GGA-PBEsol run on trigonal AsCoNiP (space group P3m1), periodic 3/3 multilayer finished: density of states within about 0.4 eV of the Fermi level = 0.624 states/eV per atom
PBE+D3 run on GaS, 2D form, bilayer, 180° twist, S above a hollow site finished: electron affinity = 3.8 eV
r²SCAN run on rhombohedral Br₃Cl₃K₂Se (space group R3̄m), periodic 2/2 multilayer (remark: doubtful) finished: mean electron mass = 0.46 electron masses
LDA run on S₂Ta, 2D form, bilayer, 180° twist, S above a hollow site finished: density of states within about 0.2 eV of the Fermi level = 0.747 states/eV per atom
GGA-PBEsol run on tetragonal Cd₂MgO₄Zn (space group P4̄m2), periodic 2/2 multilayer finished: energy of formation = -1.5 eV per atom
PBE+D3 run on Cd₂ClP, 2D form (remark: doubtful) finished: work function = 4.5 eV
PBE+D3(BJ) run on BiSSbTe₂, 2D form, two monolayers stacked with a 180° twist, tellurium above antimony (remark: doubtful) finished: electron affinity = 4.4 eV
LDA run on Sc4AlInN6 (space group Pmmn), 2 + 2 superlattice finished: hole mass (harmonic mean over directions) = 0.478 m_e
PET-OMat-S (machine-learned potential) run on tetragonal CuInMnNi (space group P4/mmm), periodic 2/2 multilayer finished: bulk modulus = 118 GPa
PET-OMAD-S (machine-learned potential) run on Ga2AsP (space group P-4m2), 3 + 3 superlattice finished: volume = 21 Å³ per atom
LDA run on tetragonal BaO₆SrZr₂ (space group P4/mmm), periodic 1/1 multilayer (remark: doubtful: it includes the strain energy of another functional's geometry) finished: energy of formation = -3.7 eV per atom
GGA-PBE run on SSeZr, 2D form, two monolayers stacked with a 180° twist, selenium above sulfur (remark: doubtful) finished: ionization potential = 5.6 eV